Simulation summary

r²SCAN gives Sc₄Mg₃In₂ (P3̄m1) a reflectance at 450 nm of 46 %, a reflectance at 550 nm of 53 %, a reflectance at 633 nm of 59 % and a reflectance at 650 nm of 59 %. r²SCAN gives Pd₄InSn (C2/m) a theoretical bandgap of 0.00 eV. r2SCAN+SOC gives Li2VBr4 (Cmmm) an orbital moment μL of V for b-axis magnetisation of -0.007 Bohr magnetons and a V orbital moment for magnetization along the a axis of -0.006 Bohr magnetons. r²SCAN gives CoPdP (P4/nmm) (remark: metallic, and in good metals electrons carry most of the heat) an electronic heat conductivity λe at 300 K by the Wiedemann–Franz–Lorenz law of 30 W/m·K, a bulk-to-shear modulus ratio of 2.74, a longitudinal wave velocity of 5.80 km s⁻¹, a speed of sound (transverse waves) of 2.88 km s⁻¹, a Debye-averaged speed of sound of 3.23 km s⁻¹, a Debye temperature θD of 415 K and a lower limit of lattice thermal conductivity of 1.2 W/m·K. r2SCAN+rVV10 predicts that K₂AgNp₂Se₆ (P1̄) has an average Bader volume of K of 22.1 Å^3, an average Bader volume of Ag of 20.0 Å^3, an average Bader volume of Np of 20.0 Å^3 and an average Bader volume of Se of 36.9 Å^3. r²SCAN predicts that Ba3Al2Sn3 (Cmcm) has a Sn 5p orbital occupancy per atom of 3.5 and a Sn 5p-band center vs. EF (occupied states) of -2.11 eV. r²SCAN gives Ba₂AgAu₆Si (R3̄m) a resistivity–mean free path product along the worst axis of 37.5 ×10⁻¹⁶ Ω m². r²SCAN gives Hf₂ZrSnN (Cmcm) a size of the Zr NMR quadrupolar coupling CQ of 56.1 MHz, a highest Zr NQR frequency of 16.8 MHz, a Vzz(Sn) of 12.9 ×10²¹ V/m², an electric field gradient asymmetry η at the tin nucleus of 0.33, a Vzz(N) of -0.88 ×10²¹ V/m² and an electric field gradient asymmetry η at the nitrogen nucleus of 0.93. r²SCAN predicts that CrPd6Pt2 (P-1) has a magnetic moment per atom of 0.00 μB/atom. HSE06 gives double perovskite Sr₂CuIrO₆ a theoretical bandgap of 1.77 eV. r2SCAN+rVV10 predicts that C₁₆H₁₂CuN₈ (C2/c) has an effective density of states at the valence band edge at 300 K of 4.1e+20 cm⁻³, an energy offset ΔE to the next same-spin valence band of 0.00 eV and a ΔE to VB top of opposite spin of 0.13 eV. r2SCAN+U predicts that SrNi₂Sn₂O₇ (I4/mmm) has a C11 of 329 GPa, a C12 of 105 GPa, a C13 of 95.1 GPa, a C33 of 270 GPa, a C44 of 74.6 GPa and a C66 of 82.8 GPa. r²SCAN predicts that La₅Ir₂Au₂ (Cmce) has a ΔEf of -0.80 eV atom⁻¹. r²SCAN gives ThCr2Si2-type SmCo₂P₂ a reflectance at 450 nm of 43 %, a reflectance at 550 nm of 48 %, a reflectance at 633 nm of 48 % and a reflectance at 650 nm of 49 %. HSE06 gives Zn₂Cr₅(PO₄)₆ (P1̄) a theoretical bandgap of 2.26 eV. r²SCAN gives Ba₃Zn₂Ga₃ (Cmcm) a mean imaginary part of the interband dielectric function from 800 to 2500 nm of 23.